formula; space group; system; functional; result
orthorhombic LaNaNi2O4(010) surface; Amm2; 3.6-Å-thick slab; DFT-PBE; "⟨dNN⟩ 1.970 Å; film thickness t from the outermost nuclear positions 5.203 Å; shortest interatomic distance 1.850 Å"
orthorhombic Ba3O9SnTi2; Cmm2; neutral Va(O) (next to 1 Sn and 1 Ti), pure-element reservoirs, 30-atom supercell; MACE-MPA-0+D3(BJ) (machine-learned potential); E_form 4.28 eV